First-principles data

DFT (PBEsol) run on in-plane diffusion of C in the Σ = 7 (321)[-111] symmetric tilt grain boundary of Au (fcc) (remark: the same calculation in r2SCAN missed its lab check) finished: substitutional C energy relative to the most stable C site there = 0.42 eV, relative energy of interstitial C, referenced to the most stable C state there = 0.00 eV